Computed values

Crystal; Symmetry; System; Method; Remark; Result
cation-ordered rock-salt Li3NbO4; -; N on the O site (N_{O}) (next to 3 Li and 3 Nb), 1 in 16; CAM-B3LYP; -; "calculated E_gap (HOMO-LUMO) 5.380 eV; M_tot per cell 1 μ_B; maximum site-projected spin moment 0.546 μ_B"
BaMg2Ga6; Immm; In on the Ga site (In_{Ga}) (3-fold site), 1 in 24; LDA; doubtful: it includes the strain energy of another functional's geometry; substitution energy E_sub 0.54 eV
TiPd; -; (010)-oriented slab, about 11 Å thick (on the ordered crystal's own axes), with Ni for the outermost Pd; HISS; -; electron work function 3.95 eV
Ti3Fe5RuSi3; Imm2; -; PBEsol; -; "shear modulus (VRH average) 151.3 GPa; VRH-averaged elastic modulus E 378.3 GPa; Poisson's ratio (Voigt–Reuss–Hill average) 0.250; isotropic aggregate VP 7.874 km s⁻¹; polycrystalline transverse sound velocity 4.548 km s⁻¹; Debye temperature from elastic constants 665.9 K"
ordered In0.25Ga0.75P0.25As0.75(11-20) surface; R3m; 4.0 Å film; r2SCAN; -; E_vac − E_CBM 3.57 eV
CoWP2(11-20) surface; P6_3/mmc; 4.9 Å film; optB86b-vdW; -; electron work function 5.03 eV
Sr2AuIn3; Cm; -; PBEsol; -; formation energy from the elements -0.57 eV per atom
Pd2AuSi4; R-3m; -; HSE06; -; density of states within about 0.4 eV of the Fermi energy 0.255 states/eV per atom
rhombohedral double perovskite Ba2BiTaO6; -; Te on the Bi site (Te_{Bi}), 1 in 4; SCAN+rVV10; -; "M_tot per cell 0.999 μ_B; maximum site-projected spin moment 0.305 μ_B"
TiMo4; R-3m; -; r2SCAN; -; "a-axis lattice constant 4.444 Å; c-axis lattice parameter 13.70 Å; volumetric mass density 9.179 g/cm^3; avg. NN distance rNN 2.699 Å; minimum interatomic distance 2.685 Å"
CoOsF6; R-3; (11-20) surface, 10.4 Å film; HISS; -; calculated E_gap 2.68 eV
BaAg2Zn2; Fmmm; -; PBEsol; -; atomic volume 22.3 Å³/atom